When CsTlCl3 (cesium thallium trichloride) (space group #225) (under uniaxial strain of -2% in the [111] direction) is calculated with PET-OMAD-S (machine-learned potential), the energy relative to the unstrained cell is 0.335 meV/atom and the uniaxial stress, positive in tension is -0.192 GPa.